With HSE06 with r²SCAN's spin-orbit shift, we obtain for a vertical Ca(OH)<sub>2</sub>/Cu<sub>2</sub>WS<sub>4</sub> heterostructure of monolayers a computed lower sheet's gap of 2.48 eV and a computed upper sheet's gap of 5.13 eV.